DFT results

NaCuS (space group P4/nmm, tetragonal) was studied in mBEEF, where its formation energy equals -0.7 eV per atom.

Within DFT-HSE06, Ga2PAs (space group Cm) is found to have a lattice constant a of 14.63 Å, a lattice constant b of 3.929 Å, a lattice constant c of 9.387 Å, a density of 4.710 g/cm³, a mean distance to the nearest neighbour of 2.390 Å and a β of the conventional cell of 105.8 °.

3R-AgGaO2 (+3% uniaxial strain along [1-100]) was studied in DFT-PBEsol, where its energy relative to the unstrained cell equals 6.009 meV/atom and its uniaxial stress, positive in tension equals 5.673 GPa.

Within GW (G0W0@PBEsol), SnO2 (space group Pnma, orthorhombic) is found to have a calculated band gap of 2.5 eV. In experiments on SnO2 (tetragonal), the band gap is 3.6 eV (bulk value).

InGa6P7 (space group Imm2, orthorhombic) (+2.4% biaxial strain in the (001) plane) was studied in DFT-PBEsol, where its lattice constant a equals 3.979 Å, its lattice constant b equals 27.90 Å, its lattice constant c equals 5.376 Å, its density equals 4.173 g/cm³, its mean distance to the nearest neighbour equals 2.385 Å and its shortest distance from Ga to its first shell of neighbours equals 2.367 Å.

Within DFT-HSE06, PdInBi (space group P63mc, hexagonal) is found to have a calculated band gap of 0.0 eV.

Within SCAN0, Al2InBNP3 (space group Cm) (remark: doubtful: it includes the strain energy of another functional's geometry) is found to have an energy of mixing from Al3BNP3 and In3BNP3 in the Cm structure of -70.24 meV/atom.

CsLi2SeCl (space group I4mm, tetragonal) was studied in DFT-PBEsol, where its bulk modulus equals 19 GPa.

ZrWN (space group P31m, trigonal) (on the lattice of TiWN) was studied in DFT-PBEsol, where its density of states within about 0.2 eV of the Fermi level equals 0.285 states/eV per atom.

Y2AuCuGe2 (space group P3m1) was studied in vdW-DF3-opt2, where its formation energy equals -0.8 eV per atom.

Within DFT-HSE06, SiC (space group Imm2, orthorhombic) (+1.5% biaxial strain in the (001) plane) is found to have a calculated band gap of 1.1 eV. Experiment gives unstrained SiC (4H, P63mc) a band gap of 3.25 eV (indirect).

Within BEEF-vdW, ordered Si0.75Ge0.25O2 (space group Pmmm, orthorhombic) is found to have a volume of 8 Å³ per atom.